Computed values

compound  symmetry  system  functional  remark  result
tetragonal AuCl  P42/ncm  -  LDA (VWN)  -  harmonic average of the effective mass of holes over crystal directions 0.688 m₀
monoclinic KLiH2Te2  Pm  -1.6% uniaxial deformation along [001]  optB88-vdW  -  harmonic average of the effective mass of holes over crystal directions 0.777 m₀
orthorhombic WMo3Te8  Imm2  -3.6% isotropic strain within the (001) plane  optB88-vdW  -  harmonic average of the effective mass of holes over crystal directions 0.669 m₀
cubic Cs2LiBiBr6  Fm-3m  +1% uniaxial deformation along [111]  RPBE  -  harmonic average of the effective mass of holes over crystal directions 1.498 m₀
trigonal CdZnTe2  P3m1  -3% uniaxial deformation along [11-20]  rev-vdW-DF2  -  harmonic average of the effective mass of holes over crystal directions 0.131 m₀; energy relative to the unstrained structure 3.914 meV/atom; σ_uniaxial (tensile > 0) -1.345 GPa
Mo4SSe7  P3m1  +2% biaxial strain in the (0001) plane, other dimensions held  GFN1-xTB (tight binding)  -  harmonic average of the effective mass of holes over crystal directions 2.072 m₀
monoclinic ZnAl6SiN8  Pm  -  DFT-PBE  -  harmonic average of the effective mass of holes over crystal directions 1.230 m₀; Voigt–Reuss–Hill shear modulus 117.7 GPa; E_Hill 293.0 GPa
monoclinic HfTi3O8  P2  +3% isotropic strain within the (001) plane  DFT-r2SCAN  -  harmonic average of the effective mass of holes over crystal directions 1.716 m₀; average in-plane normal stress (+ tensile, − compressive) 9.503 GPa
CdPbTe2  P3m1  -  DFT (LDA)  doubtful  harmonic average of the effective mass of holes over crystal directions 0.438 m₀
phosgenite-type Pb2CO3Br2  -  -  LAK  -  harmonic average of the effective mass of holes over crystal directions 0.910 m₀
orthorhombic SrBiO2I  Cmcm  -1% uniaxial deformation along [100]  PBEsol+D3  -  harmonic average of the effective mass of holes over crystal directions 1.671 m₀; energy relative to the unstrained structure 0.704 meV/atom; σ_uniaxial (tensile > 0) -1.032 GPa
Hf3Zr2S10  -  2D form, uniaxially strained by +1.5% along a shortest lattice vector, transverse dimensions unchanged  DFT-r2SCAN  -  harmonic average of the effective mass of holes over crystal directions 0.280 m₀; energy relative to the unstrained structure 2.144 meV/atom; uniaxial stress as force per unit width (positive for tension) 1.244 N/m
monoclinic KLiNb2O6  C2  +2.4% biaxial (001) strain at constant perpendicular cell length  rSCAN  doubtful  harmonic average of the effective mass of holes over crystal directions 1.977 m₀
Mg5ZnS6  C2/m  -1% uniaxial strain along [100]  DFT-PBEsol  -  harmonic average of the effective mass of holes over crystal directions 0.684 m₀; energy relative to the unstrained structure 0.760 meV/atom; σ_uniaxial (tensile > 0) -1.356 GPa
orthorhombic Ge5Si  Imm2  +0.75% isotropic strain within the (001) plane  DFT-PBEsol  doubtful: the gap is so narrow that the bands may be inverted  harmonic average of the effective mass of holes over crystal directions 0.050 m₀
monoclinic BeCd2HgTe4  Pm  -  AM05  -  harmonic average of the effective mass of holes over crystal directions 0.155 m₀
tetragonal MgLaAlO4  I4mm  -  mBJ  -  harmonic average of the effective mass of holes over crystal directions 2.323 m₀
orthorhombic Mg3B2S6  Pnnm  -  PBE+D3  -  harmonic average of the effective mass of holes over crystal directions 1.215 m₀
orthorhombic Pb2SbTaO6  Amm2  -  DFT-PBE  -  harmonic average of the effective mass of holes over crystal directions 0.416 m₀
tetragonal K2Zn6O7  P42/mnm  +1.5% isotropic strain within the (100) plane  DFT-PBEsol  doubtful  harmonic average of the effective mass of holes over crystal directions 1.099 m₀
tetragonal BiOBr  P4/nmm  +0.8% biaxial strain in the (001) plane  PBE+D3(BJ)  -  harmonic average of the effective mass of holes over crystal directions 1.087 m₀; energy relative to the unstrained structure 1.073 meV/atom; average in-plane normal stress (+ tensile, − compressive) 1.050 GPa
tetragonal Li2CaSiO4  I-42m  -  DFT-PBEsol  -  harmonic average of the effective mass of holes over crystal directions 2.120 m₀
Cs2CdSe2O6  R-3m  +0.75% biaxial strain in the (10-10) plane  DFT (LDA)  doubtful  harmonic average of the effective mass of holes over crystal directions 1.883 m₀
orthorhombic TiF2Cl2  Cmmm  +1% biaxial (010) strain at constant perpendicular cell length  DFT-r2SCAN  doubtful  harmonic average of the effective mass of holes over crystal directions 1.546 m₀